Simulation summary

| Formula | Symmetry | Case | Functional | Remark | Surface energy σ [J m⁻²] |
|---|---|---|---|---|---|
| cubic TaRhCuGa (110) | F-43m | 8.6 Å thin film | DFT-PBEsol | - | 2.04 |
| monoclinic YFeF6 (100) | C2/m | 13.1 Å thin film | HISS | doubtful: it includes the strain energy of another functional's geometry | 1.04 |
| tetragonal MgZrRh (100) | P4/nmm | 16.2 Å thin film | HSE12s | doubtful: it includes the strain energy of another functional's geometry | 1.85 |
| orthorhombic Fe3Al2 (100) | Fdd2 | 6.4 Å thin film | MEAM (force field) | doubtful: the cells may differ in a second way, such as a distortion that only some of them made, so their differences needn't come from the stated change | 1.59 |
| tetragonal MgMo4Ir5 (110) | P4/mmm | 3.9 Å thin film | HSE03 | doubtful: it includes the strain energy of another functional's geometry | 3.01 |
| orthorhombic Mg3MoN3 (001) | Cmcm | 8.9 Å thin film | DFT-r2SCAN | - | 1.02 |
| monoclinic Sc5HfN6 (010) | C2/m | 9.5 Å thin film | BEEF-vdW | doubtful: it includes the strain energy of another functional's geometry | 2.64 |
| orthorhombic Pd5Sn (010) | Cmmm | 11.4 Å thin film | DFT-HSE06 | doubtful: it includes the strain energy of another functional's geometry | 1.46 |
| hexagonal CaMg3 (0001) | P63/mmc | 10.6 Å thin film | DFT-r2SCAN | - | 0.63 |
| orthorhombic Pd3Au3Cu2 (100) | Immm | 9.8 Å thin film | DFT-PBEsol | - | 1.72 |
| rhombohedral RaSnF6 (11-20) | R-3 | 3.8 Å thin film | DFT-r2SCAN | doubtful: it includes the strain energy of another functional's geometry | 0.32 |
| okayamalite (Ca2B2SiO7) | - | (100) surface plane, 7.1 Å thin film | DFT-HSE06 | - | 0.82 |